r²SCAN run on triclinic C3 Ca1 Pd5 (P1) (remark: the magnetic order is undecided) finished: largest local moment = 0.18 μ_B, magnetization = 0.02 T, magnitude of the spin polarization at the Fermi level = 9 %, energy gain of the FM state over the most stable alternative spin configuration = 0.0 meV per magnetic atom